First-principles data

HISS predicts that an O vacancy near the interface between monoclinic HfO2(001) and amorphous SiO2, HfO2 on top (2.5 Å into the monoclinic HfO2 from interface 1, at a site bonded to 4 Hf) (remark: one site in one model; the same calculation in HSE06 missed its lab check) has a trap level Et(+2/0) above EV of monoclinic HfO2 of 4.13 eV, a trap level Et(0/-1) above EV of monoclinic HfO2 of 5.83 eV and a trap level Et(-1/-2) above EV of monoclinic HfO2 of 6.29 eV.